Relaxed structures from a DFT study of randomly placed Ge atoms on Ru sites in Ru (P63/mmc); 3.1 per 100 lattice sites

They can include metastable forms, forms that only their symmetry keeps from distorting, and reference structures, such as a clean host or a free molecule. Many lattices were held, and may come from another functional. Learned potentials proposed many of the starting structures, and made any amorphous part.

A periodic cell (6 Ge and 186 Ru atoms), relaxed in PBEsol with the lattice free:
192
Lattice="5.3746 -9.3118 -8.4999 10.746 0.0031 8.4944 -5.372 -9.301 8.4898" pbc="T T T"
Ru 5.372 -10.863 -5.363
Ru 4.034 -8.535 -5.314
Ru 6.726 -8.537 -5.348
Ge 6.72 -10.156 -3.253
Ru 5.363 -12.45 -3.195
Ru 2.689 -12.41 -3.204
Ru 4 -10.077 -3.193
Ru 9.427 -10.069 -3.176
Ru 2.689 -7.757 -3.208
Ru 5.372 -7.768 -3.205
Ru 8.06 -7.757 -3.194
Ru 4.043 -5.456 -3.203
Ru 2.696 -15.504 -1.083
Ru 1.343 -13.189 -1.068
Ru 4.036 -13.166 -1.058
Ru 6.718 -13.182 -1.076
Ru 2.687 -10.861 -1.065
Ru 10.744 -10.857 -1.074
Ru 5.37 -10.849 -1.057
Ru 1.365 -8.529 -1.102
Ru 3.99 -8.529 -1.071
Ru 9.433 -8.538 -1.055
Ru 12.079 -8.522 -1.062
Ru 2.716 -6.227 -1.07
Ru 5.373 -6.171 -1.062
Ru 8.073 -6.16 -1.052
Ge 1.344 -3.874 -1.063
Ru 4.066 -3.905 -1.086
Ru 8.068 -10.854 -1.043
Ge 6.718 -8.463 -0.985
Ru -0.001 -17.059 1.047
Ru 2.694 -17.056 1.04
Ru 5.376 -3.101 1.031
Ru 1.351 -14.737 1.066
Ru 4.029 -14.732 1.051
Ru 6.72 -14.734 1.053
Ru 0.004 -12.413 1.051
Ru 2.68 -12.394 1.057
Ru 5.375 -12.406 1.064
Ru 8.059 -12.406 1.058
Ru 10.741 -12.407 1.062
Ru 1.349 -10.107 1.059
Ru 4.033 -10.081 1.055
Ru 6.718 -10.087 1.095
Ru 9.406 -10.084 1.051
Ru 12.086 -10.079 1.063
Ru 14.77 -10.075 1.057
Ge 0.002 -7.76 1.064
Ru 10.751 -7.76 1.067
Ru 13.438 -7.757 1.052
Ru 2.708 -7.75 1.072
Ru 5.344 -7.746 1.111
Ru 8.077 -7.739 1.107
Ru 1.367 -5.418 1.073
Ru 4.029 -5.429 1.063
Ru 6.725 -5.436 1.059
Ru 9.41 -5.43 1.058
Ru -0.013 -3.11 1.086
Ru 2.69 -3.12 1.078
Ru 1.345 -0.771 1.07
Ru 9.411 -3.88 3.145
Ru 2.687 -1.569 3.149
Ru 4.026 -17.801 3.178
Ru 0.005 -15.51 3.17
Ru 2.694 -15.523 3.169
Ru 5.376 -15.503 3.181
Ru 8.053 -15.521 3.178
Ru -1.339 -13.187 3.173
Ru 1.348 -13.183 3.177
Ru 4.029 -13.186 3.176
Ru 6.719 -13.178 3.166
Ru 9.402 -13.182 3.181
Ru 12.087 -13.183 3.187
Ru 0.002 -10.86 3.191
Ru 2.689 -10.855 3.182
Ru 5.368 -10.86 3.191
Ru 8.068 -10.858 3.193
Ru 10.747 -10.853 3.175
Ru 13.429 -10.861 3.174
Ru -1.35 -8.531 3.206
Ru 1.346 -8.533 3.214
Ru 4.027 -8.538 3.201
Ru 6.714 -8.53 3.168
Ru 9.414 -8.538 3.193
Ru 12.09 -8.534 3.179
Ru -0.003 -6.202 3.218
Ru 2.698 -6.194 3.191
Ru 5.369 -6.197 3.195
Ru 8.054 -6.187 3.2
Ru 10.749 -6.212 3.172
Ru 13.437 -6.206 3.178
Ru -1.356 -3.877 3.186
Ru 1.343 -3.88 3.164
Ru 4.02 -3.898 3.184
Ru 6.739 -3.909 3.154
Ge 5.375 -1.549 3.168
Ru 5.385 -17.068 5.297
Ru 8.066 -17.059 5.306
Ru 1.348 -14.737 5.293
Ru 4.022 -14.744 5.294
Ru 6.723 -14.727 5.301
Ru 9.402 -14.73 5.299
Ru 12.091 -14.735 5.302
Ru -2.691 -12.405 5.282
Ru 0.006 -12.404 5.286
Ru 2.689 -12.406 5.314
Ru 5.37 -12.406 5.301
Ru 8.062 -12.409 5.304
Ru 10.744 -12.407 5.307
Ru -1.337 -10.087 5.3
Ru 1.344 -10.087 5.309
Ru 4.034 -10.086 5.295
Ru 6.711 -10.085 5.305
Ru 9.403 -10.086 5.297
Ru 12.105 -10.091 5.301
Ru -0.007 -7.758 5.299
Ru 2.689 -7.754 5.316
Ru 8.058 -7.759 5.294
Ru -2.688 -7.743 5.302
Ru 5.377 -7.742 5.311
Ru 10.743 -7.745 5.32
Ru 6.714 -5.461 5.309
Ru 9.404 -5.458 5.3
Ru -1.341 -5.409 5.313
Ru 1.342 -5.43 5.317
Ru 4.023 -5.414 5.312
Ru 12.087 -5.431 5.268
Ru 2.707 -3.147 5.304
Ru 5.337 -3.097 5.339
Ge 8.063 -3.095 5.306
Ru 10.766 -3.084 5.288
Ru 6.685 -0.744 5.339
Ru 9.418 -17.845 7.433
Ru 5.374 -15.509 7.418
Ru 8.065 -15.503 7.421
Ru 10.746 -15.506 7.421
Ru 1.332 -13.178 7.417
Ru 4.028 -13.192 7.42
Ru 6.723 -13.18 7.434
Ru 9.405 -13.182 7.418
Ru -0.002 -10.852 7.441
Ru 2.696 -10.853 7.422
Ru 5.374 -10.854 7.437
Ru 8.062 -10.854 7.424
Ru 10.745 -10.857 7.423
Ru -2.681 -10.827 7.415
Ru -4.03 -8.521 7.432
Ru -1.35 -8.537 7.425
Ru 1.344 -8.52 7.419
Ru 4.033 -8.526 7.434
Ru 6.711 -8.532 7.414
Ru 9.404 -8.519 7.401
Ru -0.001 -6.199 7.439
Ru 2.684 -6.202 7.43
Ru 5.363 -6.202 7.437
Ru 8.057 -6.206 7.433
Ru 10.723 -6.212 7.416
Ru 4.016 -3.861 7.448
Ru 9.378 -3.89 7.44
Ru 10.739 -1.514 7.433
Ru 6.728 -3.886 7.46
Ru 8.063 -1.54 7.463
Ru 6.722 -14.731 9.544
Ru 5.378 -12.403 9.534
Ru 8.07 -12.389 9.548
Ru -1.342 -10.072 9.516
Ru 1.349 -10.069 9.523
Ru 4.033 -10.075 9.539
Ru 9.399 -10.104 9.542
Ru -0.002 -7.743 9.537
Ru 2.689 -7.744 9.548
Ru 8.064 -3.109 9.536
Ru 9.402 -14.733 9.551
Ru 2.693 -12.407 9.558
Ru 6.721 -10.081 9.565
Ru 5.39 -7.752 9.555
Ru 8.031 -7.742 9.555
Ru 4.023 -5.422 9.556
Ru 6.71 -5.427 9.564
Ru 9.373 -5.411 9.56
Ru 2.724 -10.854 11.645
Ru 6.727 -13.177 11.684
Ru 8.064 -10.853 11.668
Ru 5.359 -10.847 11.667
Ru 1.351 -8.492 11.667
Ru 4.029 -8.518 11.668
Ru 6.716 -8.526 11.673
Ru 5.374 -6.198 11.683
Ru 8.055 -6.198 11.674
Ru 4.052 -10.052 13.793
Ru 6.716 -10.073 13.798
Ru 5.365 -7.76 13.793

A periodic cell (6 Ge and 186 Ru atoms), relaxed in PBEsol with the lattice free:
192
Lattice="-8.0562 9.3049 -4.2553 -2.6879 4.64 12.7436 10.7442 9.3027 -0.0099" pbc="T T T"
Ru -6.718 8.523 -3.193
Ru -5.37 10.85 -3.183
Ru -2.693 10.867 -3.202
Ru -4.021 13.135 -3.184
Ru -1.346 13.186 -3.187
Ru -0.017 15.493 -3.2
Ru 2.686 15.511 -3.195
Ru 1.348 17.829 -3.211
Ru -4.027 5.425 -1.078
Ru -1.349 5.424 -1.066
Ru 1.34 5.427 -1.063
Ru -5.374 7.749 -1.054
Ru -0.042 7.741 -1.061
Ru -2.67 7.756 -1.081
Ge 2.622 7.788 -1.073
Ru -6.713 10.083 -1.077
Ru -4.031 10.079 -1.073
Ru -1.342 10.071 -1.069
Ru 1.329 10.121 -1.077
Ru 4.021 10.071 -1.085
Ru 6.722 10.076 -1.081
Ru -5.369 12.397 -1.06
Ru -2.683 12.398 -1.063
Ru -0.001 12.389 -1.072
Ru 2.681 12.401 -1.076
Ru 5.365 12.386 -1.058
Ru 8.064 12.4 -1.093
Ru -1.339 14.725 -1.067
Ru 1.343 14.731 -1.084
Ru 4.027 14.734 -1.096
Ru 2.686 17.049 -1.092
Ru -0.004 17.058 -1.114
Ru 5.398 6.201 1.046
Ru -6.738 8.522 1.019
Ru -4.027 8.526 1.023
Ru 2.678 10.837 1.039
Ru 5.351 10.823 1.013
Ru 8.059 10.853 1.043
Ru -1.341 13.173 1.05
Ru 4.023 13.18 1.009
Ru 6.712 13.174 1.013
Ru 0.005 15.472 1.042
Ru 2.684 15.5 1.036
Ru 5.369 15.493 1.012
Ru 1.364 17.838 1.039
Ru -0.001 1.562 1.055
Ru 1.334 3.829 1.075
Ru -1.342 3.874 1.06
Ge 2.679 6.114 1.149
Ru -2.676 6.197 1.056
Ru -0.036 6.207 1.063
Ru -1.352 8.524 1.064
Ru 1.317 8.528 1.085
Ru 4.012 8.502 1.055
Ru 6.713 8.53 1.069
Ru -8.059 10.849 1.053
Ru -5.368 10.85 1.058
Ru -2.692 10.849 1.054
Ru 0.006 10.834 1.058
Ru -6.718 13.168 1.068
Ru -4.021 13.179 1.068
Ru 1.33 13.19 1.05
Ru -2.68 15.475 1.062
Ge -1.345 17.824 1.056
Ru 5.363 7.751 3.148
Ru 6.74 10.064 3.147
Ru -0.019 3.092 3.192
Ru -4.015 5.437 3.185
Ru -1.345 5.424 3.194
Ru 1.326 5.408 3.238
Ru 4.039 5.402 3.232
Ru -2.667 7.729 3.19
Ru -0.02 7.744 3.191
Ge -5.372 7.761 3.173
Ru 2.686 7.756 3.218
Ru 3.996 10.047 3.177
Ru -6.715 10.104 3.183
Ru -4.023 10.103 3.183
Ru -1.352 10.072 3.177
Ru 1.339 10.079 3.189
Ru 9.4 10.078 3.171
Ru -8.048 12.385 3.194
Ru -5.37 12.4 3.173
Ru -2.69 12.384 3.183
Ru 0.018 12.401 3.181
Ru 2.669 12.398 3.162
Ge 5.377 12.385 3.154
Ru 8.075 12.405 3.166
Ru -4.024 14.727 3.184
Ru -1.344 14.723 3.182
Ru 1.345 14.72 3.173
Ru 4.015 14.739 3.174
Ru -2.686 17.042 3.198
Ru 2.67 17.031 3.173
Ru 0.024 17.054 3.202
Ru 1.352 19.374 3.169
Ru -1.349 3.858 5.323
Ru -2.681 6.2 5.315
Ru -0.01 6.2 5.328
Ru 2.683 6.197 5.3
Ru -4.023 8.527 5.343
Ru -1.343 8.523 5.309
Ru 1.351 8.524 5.318
Ru 4.003 8.524 5.316
Ru -8.059 10.85 5.305
Ru -0.003 10.842 5.3
Ru 2.683 10.835 5.278
Ru -5.368 10.853 5.307
Ru -2.683 10.85 5.319
Ru 5.345 10.852 5.319
Ru 8.084 10.865 5.301
Ru -9.397 13.177 5.306
Ru -6.713 13.177 5.307
Ru -4.032 13.176 5.307
Ru -1.346 13.178 5.286
Ru 1.345 13.173 5.31
Ru 4.043 13.164 5.32
Ru 6.722 13.172 5.328
Ru -5.368 15.499 5.291
Ru -2.688 15.495 5.312
Ru -0.01 15.501 5.292
Ru 2.693 15.506 5.281
Ru 5.372 15.498 5.331
Ru -4.035 17.838 5.309
Ru -1.34 17.825 5.28
Ru 1.347 17.832 5.299
Ru 4.033 17.831 5.321
Ru 0.009 20.153 5.295
Ru -1.342 5.425 7.437
Ru 1.339 5.425 7.439
Ru -5.37 7.749 7.414
Ru -2.677 7.748 7.444
Ru 0.003 7.747 7.442
Ru 2.686 7.744 7.433
Ru -6.713 10.08 7.429
Ru -4.026 10.079 7.441
Ru -1.342 10.079 7.42
Ru 1.342 10.076 7.433
Ru 4.03 10.067 7.43
Ru -8.057 12.401 7.44
Ru -5.375 12.398 7.424
Ru -2.687 12.396 7.417
Ru -0.004 12.397 7.384
Ru 2.704 12.389 7.383
Ru 5.379 12.397 7.403
Ru 8.065 12.401 7.438
Ru -6.71 14.721 7.425
Ru -4.031 14.724 7.428
Ru -1.341 14.729 7.411
Ru 1.352 14.747 7.365
Ru 4.028 14.729 7.419
Ru 6.728 14.725 7.437
Ru -2.684 17.049 7.417
Ru -5.381 17.063 7.422
Ru -0.002 17.053 7.409
Ru 2.688 17.054 7.427
Ru -1.338 19.378 7.424
Ru 1.341 19.378 7.405
Ru 0.005 21.7 7.412
Ru 6.718 10.077 7.461
Ru -5.376 10.846 9.548
Ru 2.694 10.817 9.543
Ru 0.01 10.855 9.537
Ru 5.363 10.855 9.548
Ru -4.012 13.171 9.54
Ru -1.353 13.192 9.517
Ge 1.414 13.218 9.456
Ru 4.071 13.185 9.546
Ru -2.691 15.496 9.541
Ru -0.025 15.526 9.543
Ru 2.722 15.526 9.526
Ru 5.377 15.499 9.543
Ru -1.334 17.81 9.534
Ru 1.336 17.816 9.542
Ru 4.023 17.814 9.54
Ru -2.68 6.2 9.556
Ru -0.002 6.195 9.568
Ru -4.028 8.522 9.554
Ru -1.33 8.539 9.551
Ru 1.341 8.518 9.555
Ru -8.058 10.846 9.555
Ru -2.679 10.851 9.562
Ru -6.714 13.165 9.552
Ru 6.701 13.17 9.551
Ru -1.345 5.418 11.678
Ru -0.002 7.744 11.686
Ru -2.677 7.756 11.675
Ru 1.352 10.064 11.66
Ru 4.04 10.067 11.677
Ru 2.699 12.384 11.683
Ru 5.354 12.392 11.667
Ru 6.717 14.721 11.688

A periodic cell (6 Ge and 186 Ru atoms), relaxed in PBEsol with the lattice free:
192
Lattice="1.3397 -2.3299 12.7398 -12.0875 -6.9777 0.0054 6.718 -11.6306 -4.2451" pbc="T T T"
Ru -5.368 -17.057 -3.197
Ru -2.681 -17.056 -3.177
Ru -4.025 -14.728 -3.171
Ru -1.347 -14.732 -3.184
Ru 1.35 -14.748 -3.171
Ru -0.004 -12.4 -3.202
Ru 2.684 -12.401 -3.21
Ru 5.38 -12.404 -3.209
Ru 4.031 -10.074 -3.166
Ru -4.027 -17.837 -1.06
Ru -5.371 -15.513 -1.057
Ru -2.687 -15.503 -1.068
Ru 0.005 -15.527 -1.078
Ru -6.71 -13.176 -1.057
Ru -4.028 -13.179 -1.058
Ru -1.33 -13.176 -1.065
Ru 1.301 -13.181 -1.092
Ge 4.038 -13.183 -1.078
Ru -8.054 -10.855 -1.053
Ru -5.366 -10.852 -1.056
Ru -0.003 -10.857 -1.069
Ru -2.691 -10.846 -1.062
Ru 2.669 -10.819 -1.097
Ru 5.388 -10.821 -1.072
Ru -6.711 -8.529 -1.058
Ru -4.027 -8.533 -1.09
Ru -1.328 -8.532 -1.109
Ru 1.355 -8.541 -1.069
Ru 4.038 -8.52 -1.089
Ru -2.68 -6.184 -1.101
Ru 0.005 -6.195 -1.073
Ru 2.687 -6.196 -1.065
Ru 1.346 -3.877 -1.057
Ge -2.63 -7.717 0.991
Ru -1.309 -5.4 1.049
Ru -2.683 -3.108 1.033
Ru -2.699 -17.054 1.063
Ru -5.343 -17.04 1.054
Ru -6.691 -14.712 1.071
Ru -4.011 -14.733 1.069
Ru -1.359 -14.722 1.064
Ge 1.357 -14.712 1.081
Ru -8.057 -12.411 1.065
Ru -5.374 -12.404 1.065
Ru -2.685 -12.407 1.059
Ru -0.032 -12.369 1.063
Ru 2.703 -12.416 1.078
Ru 5.392 -12.447 1.087
Ru -9.399 -10.074 1.063
Ru -6.715 -10.077 1.069
Ru -4.017 -10.075 1.062
Ru -1.314 -10.129 1.068
Ru 1.309 -10.067 1.064
Ge 4.025 -10.097 1.078
Ru -10.735 -7.762 1.081
Ru -8.042 -7.758 1.061
Ru -5.375 -7.747 1.063
Ru 0.034 -7.736 1.053
Ru 2.653 -7.737 1.059
Ru -6.723 -5.427 1.056
Ru -4.05 -5.407 1.052
Ru 1.357 -5.441 1.062
Ru -0.003 -3.111 1.054
Ru -4.028 -17.831 3.166
Ru -1.342 -17.832 3.195
Ru -5.37 -15.506 3.191
Ru -2.686 -15.509 3.19
Ru -0.004 -15.513 3.219
Ru 2.687 -15.516 3.21
Ru -6.709 -13.172 3.193
Ru -4.028 -13.182 3.195
Ru -1.356 -13.174 3.197
Ru 1.34 -13.174 3.219
Ru 4.032 -13.183 3.173
Ru 6.72 -13.181 3.169
Ru -8.061 -10.862 3.189
Ru -5.402 -10.885 3.194
Ru -2.665 -10.88 3.194
Ru -0.004 -10.857 3.197
Ru 2.681 -10.861 3.215
Ru 5.375 -10.853 3.212
Ru -9.402 -8.53 3.191
Ru -6.753 -8.546 3.196
Ru -1.35 -8.541 3.198
Ru 1.323 -8.528 3.194
Ru 4.025 -8.522 3.205
Ru -8.057 -6.205 3.198
Ru -5.381 -6.157 3.182
Ru -2.691 -6.205 3.188
Ru -0.011 -6.193 3.18
Ru 2.689 -6.209 3.19
Ru -4.051 -3.898 3.171
Ru -1.326 -3.917 3.186
Ru 1.342 -3.877 3.197
Ru 0.029 -1.568 3.172
Ge -4.092 -8.568 3.262
Ge -4.023 -19.386 5.317
Ru 0 -17.061 5.32
Ru -5.393 -17.045 5.321
Ru -2.667 -17.04 5.32
Ru -6.708 -14.747 5.319
Ru -4.034 -14.74 5.316
Ru -1.356 -14.746 5.321
Ru 1.34 -14.731 5.29
Ru 4.034 -14.733 5.308
Ru -8.063 -12.411 5.313
Ru -5.377 -12.41 5.321
Ru -2.684 -12.41 5.316
Ru -0.009 -12.405 5.318
Ru 2.705 -12.413 5.315
Ru 5.341 -12.404 5.324
Ru -9.4 -10.088 5.311
Ru -6.721 -10.09 5.318
Ru -1.347 -10.085 5.323
Ru 1.331 -10.082 5.315
Ru 4.025 -10.079 5.287
Ru -10.743 -7.759 5.334
Ru -0.001 -7.755 5.308
Ru 2.677 -7.755 5.314
Ru -8.054 -7.741 5.313
Ru -2.696 -7.738 5.344
Ru -6.723 -5.455 5.324
Ru -4.027 -5.466 5.322
Ru -1.342 -5.439 5.313
Ru 1.343 -5.436 5.308
Ru -2.647 -3.104 5.335
Ru -0.021 -3.094 5.299
Ru -4.039 -10.107 5.355
Ru -5.392 -7.755 5.357
Ru -1.341 -17.835 7.441
Ru -5.376 -15.505 7.433
Ru -2.688 -15.506 7.448
Ru 0.001 -15.511 7.444
Ru 2.68 -15.512 7.429
Ru -6.718 -13.184 7.442
Ru -4.033 -13.186 7.436
Ru -1.342 -13.188 7.432
Ru 1.344 -13.185 7.428
Ru 4.026 -13.179 7.417
Ru -8.057 -10.861 7.434
Ru -5.379 -10.864 7.448
Ru -2.679 -10.863 7.447
Ru -0.004 -10.857 7.437
Ru 2.69 -10.859 7.438
Ru 5.367 -10.863 7.436
Ru -9.396 -8.54 7.412
Ru -6.722 -8.535 7.446
Ru -4.032 -8.531 7.434
Ru -1.341 -8.536 7.437
Ru 1.342 -8.533 7.431
Ru 4.026 -8.529 7.428
Ru -5.376 -6.2 7.446
Ru -2.685 -6.201 7.439
Ru -0.001 -6.208 7.409
Ru 2.684 -6.206 7.433
Ru 1.34 -3.883 7.422
Ru -4.033 -17.833 7.475
Ru 6.713 -13.182 7.458
Ru -1.341 -3.886 7.452
Ru -0.003 -12.417 9.545
Ru 1.352 -10.077 9.549
Ru 4.027 -10.076 9.532
Ru -2.698 -7.753 9.542
Ru 0.001 -7.753 9.546
Ru -0.009 -3.137 9.548
Ru -5.376 -17.054 9.564
Ru -6.717 -14.735 9.568
Ru -4.032 -14.736 9.556
Ru -1.345 -14.735 9.568
Ru -8.066 -12.396 9.56
Ru -5.371 -12.411 9.578
Ru -2.69 -12.415 9.554
Ru 2.676 -12.408 9.553
Ru -9.398 -10.115 9.564
Ru -6.72 -10.084 9.553
Ru -4.032 -10.08 9.553
Ru -1.346 -10.08 9.562
Ru -5.388 -7.755 9.558
Ru 2.683 -7.76 9.556
Ru -8.037 -7.747 9.564
Ru -4.028 -5.438 9.57
Ru -1.339 -5.416 9.558
Ru 1.34 -5.432 9.558
Ru -8.055 -10.857 11.682
Ru -9.399 -8.537 11.713
Ru -6.714 -8.536 11.687
Ru -4.031 -8.527 11.681
Ru -5.37 -6.201 11.68
Ru -2.694 -6.206 11.675
Ru 0.007 -6.202 11.666
Ru -1.346 -3.879 11.708
Ru 1.351 -3.885 11.672
